r2SCAN+rVV10//rev-vdW-DF2 run on CH₂CH₂I adsorbed on (111)-oriented rhodium after prior adsorption of 1.9 C₅H₅ groups per nm², in-plane cell area 1.57 nm² (remark: the same calculation in rev-vdW-DF2 missed its lab check on clean surfaces; an adsorbed state may be short-lived; the slab's lower magnetic state isn't used) finished: formation energy referenced to gas-phase CH₄, HI and H₂ = 0.69 eV
rev-vdW-DF2 run on Ir(100) with adsorbed CCCHCHO (remark: this method missed its lab check) finished: formation energy referenced to gas-phase CH₄, H₂O and H₂ = 4.17 eV